First-principles data

β-Si₃N₄, silicon–oxygen defect pair (Si(N)–O(N)), lowest-energy structure taken separately for each charge | HSE06 (remark: not checked against measurements) | minimum eigenvalue of the elastic dipole tensor P(q = -2), electron chemical potential at the VBM (positive for a defect that expands the host) 18.7 eV | second-largest principal value of the elastic dipole tensor Pij at q = -2 with the Fermi level at the valence band edge (positive sign for expansion) 26.9 eV | largest principal value of the elastic dipole tensor in charge state -2 with the Fermi level at the VBM (positive for lattice expansion) 33.6 eV
Ru(0001), with a quarter layer of O in hcp hollows (2×2), surface Ru atom (bonded to 9 Ru, and to Cl of the adsorbate; 1.2 Å below the adsorbate-free surface's top heavy atom; one of 3 alike) beside intact adsorbed Si2Cl6, coverage 0.99 per nm² | r2SCAN on r2SCAN+rVV10 geometries (remark: at best metastable, as a reacted form is lower) | atoms-in-molecules (AIM) charge on Ru in the ground state 0.12 e | Bader charge of Ru with the core hole (hole charge included) -0.18 e | initial-state ΔBE(Ru 3d5/2) range across like atoms (max − min) 0.11 eV
intermediate in the gas-phase exchange of ligands between Hf(CH₃O)₄ and BH₃ to give HfH(CH₃O)₃ and BH₂OCH₃, singlet state, old and new bonds both present | PW6B95-D3(BJ)//ωB97X-D3(BJ) (remark: not checked against measurements) | H − H(separated reactants) at 298 K -136.9 kJ/mol
gaseous Rh(acac)(CO)⁻, anion of: (acetylacetonato)(carbonyl)rhodium | ωB97M-V//ωB97X-D3(BJ) | spin degeneracy of the electronic ground state 2
Si₂N₂O with an amorphous structure, reaction Si-O + HF → Si-F + H-O of one molecule with one Si-O bond, site selected as typical, Si–O distance 1.64 Å, first shell of 1 O and 3 N for the attacked Si and 2 Si for the leaving O, Si–O–Si = 114° | r2SCAN+rVV10 (remark: a learned potential made the glass; the attacked bond doesn't fully break) | computed zone-centre energy gap of the cell at the reaction's saddle point 3.23 eV | computed product-state energy gap of the cell at the Gamma point 3.27 eV
amorphous Ta2O5 with 4.7 OH per nm², carrying the product of O-H* + Ru(dmbd)(CO)3 → O-Ru(CO)3(dmbd·H)*, reaction Ru(CO)3(dmbd·H)* + H2 → RuH(CO)3(dmbd·H)* + H* (with that H on an atom that held the fragment), 1.27 nm² cell | HSE06-D3(BJ)//r2SCAN+rVV10 (remark: not checked against measurements; one patch of a glass that a learned potential made; the precursor's own reaction is doubtful; the saddle may be that of another motion; the slab has a lower form) | reaction barrier from the adsorbed state 0.89 eV | energy of the transition state with respect to the separated reactants 0.76 eV
gaseous Ru(CO)3(NH3), name: amminetricarbonylruthenium | ωB97M-V//ωB97X-D3(BJ) (remark: not checked against measurements) | vertical IE 7.34 eV | adiabatic ionization energy 6.46 eV | EA_v 0.25 eV | adiabatic electron affinity 0.52 eV | vertical detachment energy (VDE) of the anion 1.13 eV
monoclinic HfO₂ [P2₁/c, monoclinic], silicon on the hafnium site (Si(Hf)), neutral, Si relaxed off-center, defect concentration 1 × 10²⁰ cm⁻³ | r2SCAN + T-matrix and Boltzmann transport (remark: this method missed its lab check; the host's anharmonic force constants fit less well than usual) | mode-averaged phonon scattering rate at 1.5 THz due solely to defect-induced mass disorder 0.72 ns⁻¹ | mode-averaged phonon scattering rate at 2 THz due solely to defect-induced mass disorder 2.2 ns⁻¹ | mode-averaged phonon scattering rate at 3 THz due solely to defect-induced mass disorder 13 ns⁻¹ | mode-averaged phonon scattering rate at 4 THz due solely to defect-induced mass disorder 37 ns⁻¹ | mode-averaged phonon scattering rate at 6 THz due solely to defect-induced mass disorder 51 ns⁻¹ | mode-averaged phonon scattering rate at 8 THz due solely to defect-induced mass disorder 19 ns⁻¹
gaseous Ni(OMe)2⁺, cation of: dimethoxonickel | ωB97M-V//ωB97X-D3(BJ) (remark: a ground state's spin is unsure) | spin degeneracy of the electronic ground state 4
zincblende Si₀.₅Ge₀.₅, silicon–germanium divacancy (V(Si)–V(Ge)), an ordered alloy, charge -2, spin 1, about Cs symmetry, nucleus: Si with 3 Ge at 2.41 to 2.51 Å, 4.33 Å from the atom with the most spin, mean of 2 alike | r2SCAN on HSE06 geometries | net unpaired spin inside the atomic Voronoi polyhedron 0.039 electrons
adsorbed H₂S on alpha-cristobalite SiO₂(101), 4.9 single SiOH/nm², coverage 0.61 × 10¹⁴ cm⁻², molecular state | r2SCAN+rVV10 (remark: this method missed its lab check) | E_ads (negative for stable adsorption) -0.41 eV
amorphous phase of In-Ga-Zn-O with 4:2:3 cation stoichiometry, In atom (bonded to 6 O; 2.71 Å from the defect) at interstitial H (charge -1; as a hydroxyl; nearest metals In at 2.6 Å, In at 2.7 Å, In at 2.8 Å, In at 2.8 Å and Zn at 3.1 Å) | HSE06 on r2SCAN geometries (remark: such values missed their lab check, which had only other elements; a learned potential made the glass; it may ionize in a larger cell; metals trap two of the electrons, and in HSE06 such forms are almost never as stable as charge +1; includes a lasting rearrangement of the glass) | QCC C_Q for In-115 71 MHz
glassy In₂O₃, O atom (of a hydroxyl; neighbours In at 2.16 Å (which has 5 O), In at 2.33 Å (5 O), In at 2.34 Å (6 O); H at 0.967 Å; 0.97 Å from the defect) at interstitial H (charge +1; as a hydroxyl; nearest metals In at 2.7 Å, In at 2.7 Å, In at 2.7 Å, In at 2.8 Å and In at 2.9 Å) | r2SCAN ΔSCF (remark: a learned potential made the glass; without the cell's charged background, about 0.2 eV higher per unit of positive charge) | O 1s core-level binding energy shift relative to the O average in the defect-free film 1.49 eV
amorphous organosilica (SiCOH) with a quarter of its siloxane linkages replaced by Si-CH₂-Si (represented by Si₃₂C₁₆O₄₈H₃₂), reaction Si-O + NH3 → Si-NH2 + H-O of one molecule with one Si-O bond, scissile bond of 1.62 Å chosen to give a low-energy product, attacked Si center 4-fold coordinated by O, departing O 2-fold by Si with a bond angle of 131° | r2SCAN+rVV10 (remark: this method missed its lab check on reaction energies; the glass is a bond-switching model) | reaction energy relative to the gas-phase molecule and the pristine glass (negative = exothermic) 0.15 eV
InGaZnO₄ (amorphous, low density, 5.53 g/cm³), In atom (bonded to 5 O; 3.96 Å from the defect) at an O vacancy holding two H (charge +2; as one H on metal and a hydroxyl; the missing O was bonded to 2 In and 2 Zn; nearest metals In at 1.9 Å, In at 2.1 Å, Zn at 2.4 Å, Zn at 3.1 Å and Ga at 3.6 Å) | r2SCAN (remark: such values missed their lab check, which had only other elements; a learned potential made the glass) | QCC C_Q for In-115 300 MHz | quadrupolar asymmetry 0.45
gaseous W(C6H6)(CO)2, name: (benzene)dicarbonyltungsten | ωB97M-V//ωB97X-D3(BJ) (remark: not checked against measurements; spin-contaminated) | vertical detachment energy (VDE) of the anion 1.79 eV
L21 Ni₂TaAl, r2SCAN lattice parameters and atomic positions | r2SCAN+SOC (remark: the lattice has imaginary phonons at 295 K in one or more functionals) | G/A (ballistic) across (001) 0.587 ×10¹⁵ S/m² | G/A (ballistic) across (110) 0.622 ×10¹⁵ S/m² | G/A (ballistic) across (111) 0.654 ×10¹⁵ S/m²
Ti [P6₃/mmc, hexagonal], one boron atom captured by a single vacancy, vacancy creation plus B insertion beside 12 Ti, B₂H₆ dissociating to supply B and give off H₂ | r2SCAN+rVV10 on rescaled r2SCAN geometries (remark: not checked against measurements) | solution energy E_sol excluding zero-point energy 0.86 eV | solution energy with zero-point vibrational energy (ZPVE) evaluated at the r2SCAN level 0.45 eV
wurtzite InN [P63mc], Si on In's site, with the pure elements as reservoirs | r2SCAN with HSE06 band edges (remark: an unsure finite-size correction; not checked against measurements) | energy of defect formation with the Fermi level at the gap centre -3.41 eV | preferred defect charge q with the electron chemical potential at mid-gap 1 e
Ta in place of Hf paired with N in place of O at the 180° domain wall on (010) in polar orthorhombic (Pca21) Hf0.5Zr0.5O2, tetragonal pattern: kept, polar layers: in register, cation order: alternating planes along c, defect charge: 0, positions in nonpolar parent cell: (0, 0, 0) and (0.25, -0.25, 0.25), O site coordination: 3, wall area per defect: 53 Å² | r2SCAN+rVV10 (remark: not checked against measurements) | absolute value of the defect energy difference between the two domains 0.405 eV
dissociative electron attachment to gas-phase ZrCl₂(OH) yielding ZrCl(OH)⁻ + Cl | CCSD(T)//ωB97X-D3(BJ) (remark: not checked against measurements) | 0 K thermochemical limit for the reaction 4.22 eV
splitting of chemisorbed SiH₂N(CH₃)₂ into adsorbed SiHN(CH₃)₂ and a hydrogen adatom on Si-terminated Mo₃Si(110) | rev-vdW-DF2 | breaking Si-H bond distance at the TS 2.53 Å | magnitude of the TS imaginary frequency with the slab atoms held fixed 445 cm^-1 | net adsorbate charge at the transition state from Bader analysis -0.70 e | ZPE(TS) − ZPE(reactant state) -0.08 eV
electron-induced loss of a singly charged iodine cation from gas-phase RuI₄ leaving neutral RuI₃ and 2 free electrons | B2GP-PLYP-D3(BJ)//ωB97X-D3(BJ) (remark: not checked against measurements; includes a large, rough spin-orbit shift) | 0 K thermochemical limit for the reaction 12.67 eV
an isolated pair of neutral Al and Ga atoms, lowest electronic state found, relative to the separate atoms | scalar-relativistic PBE0 (remark: not checked against measurements) | interaction energy at a separation of 1.1 Å 41.93 eV | interaction energy at a separation of 1.2 Å 28.42 eV | interaction energy at a separation of 1.3 Å 19.44 eV | interaction energy at a separation of 1.4 Å 13.19 eV | interaction energy at a separation of 1.5 Å 8.726 eV | interaction energy at a separation of 1.6 Å 5.514 eV